crystal	symmetry	system	functional	remark	result
MgGa3As3Te	R3m	-	r2SCAN+rVV10	-	incompressibility 61 GPa
YHf2N3	P-3m1	-	PBEsol	-	incompressibility 244 GPa
CrNbO4 (chromium orthoniobate)	I41md	neutral O vacancy, O-rich growth conditions	r2SCAN	-	defect formation energy 5.45 eV
Ni2HfSi	Pnma	-	r2SCAN	-	magnetic moment per atom 0.00 μB per atom
La3YSc4O12	Pm	-	HSE06	-	calculated direct gap Eg^dir 5.96 eV; theoretical density 5.60 g/cm3; E_compound − E_competing phases 16 meV/atom
PdAs2O6 (palladium(II) metaarsenate)	P-31m	He interstitial	r2SCAN	-	binding energy of a single interstitial He atom -1.15 eV; partial atomic volume of a single added He atom 5.2 Å3; change in total cell magnetisation on addition of one helium atom 0.00 μB
CaAg2Bi2	P4/nmm	-	r2SCAN	-	theoretical density 8.12 g/cm3; E_compound − E_competing phases 122 meV/atom; energy of cohesion 2.74 eV per atom; density of states at the Fermi energy 0.24 per eV per atom
ZrTaC2(10-14)	R-3m	-	BEEF-vdW, on RPBE's structures	-	CO adsorption energy (BEEF-vdW) -0.65 eV
AgGa2AsSe2	I-4m2	Se antisite on the As site	a hydrogen-like model (on r2SCAN+rVV10's band mass)	a hydrogen-like estimate	DD-RSH-CAM donor ionization energy 0.01 eV; min(ET − EV, EC − ET) for the deepest defect level in DD-RSH-CAM 0.01 eV
Y4Al2N	I4/mmm	-	r2SCAN+rVV10	-	modulus of rigidity (G) 28 GPa; E 74 GPa
Gd4Ni3C5	C2/m	(001) surface	r2SCAN	on (001), next to Gd and Ni	EFS(H2 dissociation, adjacent fragments, r²SCAN) -1.40 eV
W11Cr5	Pm	-	PBEsol	-	heat of formation 0.09 eV per atom